Simulation summary

According to transition-state theory on HSE06-D3(BJ)//r²SCAN+rVV10, the reaction AsH3(g) → AsH2* + H* (dissociative adsorption) at the two atoms of one dimer (bare Ge and bare Ge) on clean, fully strained Ge0.875Sn0.125(001)-2×1, lattice-matched in plane to Ge (strain −1.9%) (A = 2.56 nm² per surface cell) (remark: r2SCAN+rVV10 missed its lab check on barriers; one random arrangement of the alloy) has a log10 of the rate of crossing the barrier in s⁻¹ (from the gas at 1 Torr, per free site, 300 °C) of 3.1, a log10 of the rate of crossing the barrier in s⁻¹ (from the gas at 1 Torr, per free site, 400 °C) of 3.0, a log10 of the rate of crossing the barrier in s⁻¹ (from the gas at 1 Torr, per free site, 500 °C) of 2.9, a log10 of the rate constant of crossing the barrier in s⁻¹ (from the adsorbed state, 300 °C) of 5.9, a log10 of the rate constant of crossing the barrier in s⁻¹ (from the adsorbed state, 400 °C) of 6.9 and a log10 of the rate constant of crossing the barrier in s⁻¹ (from the adsorbed state, 500 °C) of 7.6.

According to transition-state theory on rev-vdW-DF2//r²SCAN+rVV10, the reaction O-ZnEt* + H2O → O-Zn(OH)* + C2H6 (co-reactant's ligand exchange; following O-H* + ZnEt2 → O-ZnEt* + C2H6; the grafted Zn is bonded to two O of the surface) on amorphous InGaZnO4 with 6.9 OH/nm² (A = 1.16 nm² per surface cell) (remark: r2SCAN+rVV10 missed its lab check on barriers; one patch of a glass that a learned potential made; the barrier may be largely the molecule's release from another site) has a log10 of the rate of crossing the barrier in s⁻¹ (from the gas at 1 Torr, per free site, 100 °C) of -6.9, a log10 of the rate of crossing the barrier in s⁻¹ (from the gas at 1 Torr, per free site, 200 °C) of -5.4, a log10 of the rate of crossing the barrier in s⁻¹ (from the gas at 1 Torr, per free site, 300 °C) of -4.4, a log10 of the rate of crossing the barrier in s⁻¹ (from the gas at 1 Torr, per free site, 400 °C) of -3.7, a log10 of the rate constant of crossing the barrier in s⁻¹ (from the adsorbed state, 100 °C) of -5.8 and a log10 of the rate constant of crossing the barrier in s⁻¹ (from the adsorbed state, 200 °C) of -2.1.

According to transition-state theory on HSE06-D3(BJ)//r²SCAN+rVV10 with a ωB97M-V cluster correction, the reaction SnCl4(g) + H* → SnCl3* + HCl(g) (exchange with a surface group; the two bonds swap partners) at a surface Si atom on H-terminated Si(110) (A = 1.25 nm² per surface cell) (remark: not checked against measurements) has a log10 of the rate of crossing the barrier in s⁻¹ (from the gas at 1 Torr, per free site, 400 °C) of -11.2, a log10 of the rate of crossing the barrier in s⁻¹ (from the gas at 1 Torr, per free site, 600 °C) of -8.1, a log10 of the rate of crossing the barrier in s⁻¹ (from the gas at 1 Torr, per free site, 800 °C) of -6.1, a log10 of the rate of crossing the barrier in s⁻¹ (from the gas at 1 Torr, per free site, 1000 °C) of -4.7, a log10 of the rate constant of crossing the barrier in s⁻¹ (from the adsorbed state, 400 °C) of -2.9 and a log10 of the rate constant of crossing the barrier in s⁻¹ (from the adsorbed state, 600 °C) of 0.7.

At the transition-state theory on HSE06-D3(BJ)//r²SCAN+rVV10 level, the ligand transfer F* + SiHCl(CH3)2 → Cl* + SiHF(CH3)2, which hands Cl to a top La atom (originally bonded to 9 F) on LaF3 (0001) (surface area of 1.33 nm² per cell) (remark: r2SCAN+rVV10 missed its lab check on barriers) shows a log10 of the rate of crossing the barrier in s⁻¹ (from the gas at 1 Torr, per free site, 150 °C) of 0.1, a log10 of the rate of crossing the barrier in s⁻¹ (from the gas at 1 Torr, per free site, 250 °C) of 0.1, a log10 of the rate of crossing the barrier in s⁻¹ (from the gas at 1 Torr, per free site, 350 °C) of 0.1, a log10 of the rate constant of crossing the barrier in s⁻¹ (from the adsorbed state, 150 °C) of 5.1, a log10 of the rate constant of crossing the barrier in s⁻¹ (from the adsorbed state, 250 °C) of 6.4 and a log10 of the rate constant of crossing the barrier in s⁻¹ (from the adsorbed state, 350 °C) of 7.2.